Simulation summary

compound; functional; remark; result
CuInTe2 (001) (I-42d) covered by PrOCl (001) (P4/nmm); r2SCAN+rVV10 with HSE06 band edges; 4f levels left out; "VBO (PrOCl relative to CuInTe2) -2.48 eV; CBO (PrOCl relative to CuInTe2) 2.58 eV"
P-4m2 InGaP2(001) [zincblende (100)] on I-42d ZnSiAs2(100), fit 4; r2SCAN+rVV10 with HSE06 band edges; not checked against measurements; "VBO (InGaP2 relative to ZnSiAs2) -0.27 eV; CBO (InGaP2 relative to ZnSiAs2) -0.18 eV"